DFT results

r2SCAN run on Ga6Se (space group Pbcm) finished: ρ_calc = 4.80 g/cm3, decomposition energy (negative if stable) = 57 meV per atom, atomisation energy per atom = 2.94 eV per atom
r2SCAN run on V3MnGa2N2 (space group P63/mmc) finished: ρ_calc = 6.68 g/cm3, decomposition energy (negative if stable) = 74 meV per atom, atomisation energy per atom = 4.82 eV per atom, DOS at the Fermi level = 0.70 per eV per atom
r2SCAN run on LaYIn4 (space group Pmma) finished: ρ_calc = 7.01 g/cm3, decomposition energy (negative if stable) = 22 meV per atom, atomisation energy per atom = 3.55 eV per atom, DOS at the Fermi level = 0.57 per eV per atom
r²SCAN+rVV10 run on Zr2AlSb2 (space group Pmm2), no spin finished: ρ_calc = 6.80 g/cm3, atomisation energy per atom = 4.93 eV per atom, DOS at the Fermi level = 0.439 per eV per atom
r2SCAN run on Nb6Mn6BeSi3BP (space group P3) finished: ρ_calc = 6.93 g/cm3, decomposition energy (negative if stable) = 43 meV per atom, atomisation energy per atom = 5.29 eV per atom, DOS at the Fermi level = 0.65 per eV per atom
r2SCAN run on Heusler Co2VAl finished: ρ_calc = 6.95 g/cm3, decomposition energy (negative if stable) = -81 meV per atom, atomisation energy per atom = 4.87 eV per atom, DOS at the Fermi level = 0.28 per eV per atom
r2SCAN run on Sc2NiCu (space group Pm-3m) finished: ρ_calc = 5.43 g/cm3, decomposition energy (negative if stable) = 3 meV per atom, atomisation energy per atom = 4.52 eV per atom, DOS at the Fermi level = 0.72 per eV per atom
r²SCAN+rVV10 run on Pd5As3 (space group Amm2) finished: ρ_calc = 9.75 g/cm3, decomposition energy (negative if stable) = 29 meV per atom, atomisation energy per atom = 4.28 eV per atom, DOS at the Fermi level = 0.39 per eV per atom
r2SCAN run on BaNiC (space group I4/mmm) finished: ρ_calc = 5.44 g/cm3, decomposition energy (negative if stable) = 127 meV per atom, atomisation energy per atom = 4.76 eV per atom, DOS at the Fermi level = 0.10 per eV per atom
r2SCAN run on Ti3SnN (space group Pm-3m) finished: ρ_calc = 6.17 g/cm3, decomposition energy (negative if stable) = 96 meV per atom, atomisation energy per atom = 5.40 eV per atom, DOS at the Fermi level = 0.74 per eV per atom
r²SCAN+rVV10 run on Ag2S2O5 (space group P1) finished: ρ_calc = 4.74 g/cm3, decomposition energy (negative if stable) = 53 meV per atom, atomisation energy per atom = 3.91 eV per atom
r2SCAN run on Y2HfSi (space group Pnma) finished: ρ_calc = 6.26 g/cm3, decomposition energy (negative if stable) = 216 meV per atom, atomisation energy per atom = 5.16 eV per atom, DOS at the Fermi level = 0.80 per eV per atom